DFT results

Calculations on trigonal Ga8Se7S in P3m1 (biaxially strained by -0.5% in the (0001) plane) with PBE+D3(BJ) yield a length of lattice vector a of 3.733 angstrom, a c-axis lattice parameter of 31.66 angstrom, a mass per unit volume of 4.967 g/cm3, an average nearest-neighbor distance ⟨d_NN⟩ of 2.445 angstrom, a shortest center-to-vertex distance in the Ga coordination polyhedron of 2.385 angstrom and a longest Ga–X distance (X = first-shell neighbor) of 2.466 angstrom.
With DFT (PBE), we obtain for trigonal Mg3SSe2 in P3m1 (-1% uniaxial strain parallel to [11-20]) a length of lattice vector a of 4.167 angstrom, a c-axis lattice parameter of 10.24 angstrom, a mass per unit volume of 2.857 g/cm3, an average nearest-neighbor distance ⟨d_NN⟩ of 2.523 angstrom, a shortest center-to-vertex distance in the Mg coordination polyhedron of 2.464 angstrom and a longest Mg–X distance (X = first-shell neighbor) of 2.592 angstrom.
Calculations on tetragonal Ba2NbSnO6 in P4/mmm (biaxially strained by -0.75% in the (001) plane) with DFT (PBEsol) yield a length of lattice vector a of 4.117 angstrom, a c-axis lattice parameter of 8.338 angstrom, a mass per unit volume of 6.841 g/cm3, an average nearest-neighbor distance ⟨d_NN⟩ of 2.207 angstrom and a (001) out-of-plane strain of 0.224 %.
Calculations on tetragonal La2Mn3AuSi4 in P-4m2 (biaxially strained by +0.5% in the (001) plane) with DFT-LDA yield a length of lattice vector a of 4.074 angstrom, a c-axis lattice parameter of 10.11 angstrom, a mass per unit volume of 7.443 g/cm3, an average nearest-neighbor distance ⟨d_NN⟩ of 2.542 angstrom, a shortest center-to-vertex distance in the Si coordination polyhedron of 2.329 angstrom and a longest Si–X distance (X = first-shell neighbor) of 2.557 angstrom.